{"compound": "Cu4SeSO10", "space_group": "Cm", "method": "revPBE+D3(BJ)", "electronic density of states near the Fermi level (within about 0.4 eV) [states/eV per atom]": 0.268, "maximum spin magnetic moment on a single atom [μ_B]": 0.461}
{"compound": "LaNi2Si", "space_group": "R-3m, No. 166", "system": "neutral lanthanum vacancy defect, calculated in a cell of 32 atoms", "method": "GGA-PBEsol", "electronic density of states near the Fermi level (within about 0.4 eV) [states/eV per atom]": 0.701}
{"compound": "NbSn2Se6", "system": "sheet", "method": "revPBE", "electronic density of states near the Fermi level (within about 0.4 eV) [states/eV per atom]": 0.305}
{"compound": "TiTaO4", "space_group": "Cmmm, No. 65", "method": "RPBE", "remark": "doubtful", "electronic density of states near the Fermi level (within about 0.4 eV) [states/eV per atom]": 0.477, "DOS spin polarization near EF [%]": 62.64}
{"compound": "TiTaAl2", "space_group": "C2/m", "system": "Zn substituting for Al (next to 4 Al, 5 Ta and 3 Ti), 1 in 18", "method": "LDA", "electronic density of states near the Fermi level (within about 0.4 eV) [states/eV per atom]": 0.616}
{"compound": "ordered Ta0.5Nb0.5Al3", "space_group": "P4/mmm, No. 123", "method": "optB88-vdW", "electronic density of states near the Fermi level (within about 0.4 eV) [states/eV per atom]": 0.158}
{"compound": "ordered HfTe0.5Se1.5", "space_group": "P3m1, No. 156", "method": "LDA", "electronic density of states near the Fermi level (within about 0.4 eV) [states/eV per atom]": 0.198}
{"compound": "Hf4Ni7Ge6", "space_group": "Im-3m, No. 229", "method": "LDA", "electronic density of states near the Fermi level (within about 0.4 eV) [states/eV per atom]": 0.723}